First-principles data

Within r²SCAN on r²SCAN+rVV10 geometries, a surface O atom (bonded to 2 Si, and to Hf of the adsorbate; 0.5 Å below the adsorbate-free surface's top heavy atom) beside intact adsorbed Hf(NEtMe)4 on surface of dried amorphous SiO$_{2}$, with exposed Si atoms under strain and 1.4 free OH per square nanometre (coverage = 0.69/nm2) (remark: one small patch, and a learned potential made the glass; the surface is metastable, as it has a lower form; at best metastable, as a reacted form is lower) is found to have an O Bader charge (ground state) of -1.58 e and a final-state Bader charge of O, including the core-hole charge of -0.93 e.